Computed values

- LiMnAsO4 [I-4]: GGA-PBE lattice constant a 4.979 Å, lattice constant c 7.952 Å, density 3.383 g/cm³, mean distance to the nearest neighbour 1.819 Å, shortest distance between two atoms 1.727 Å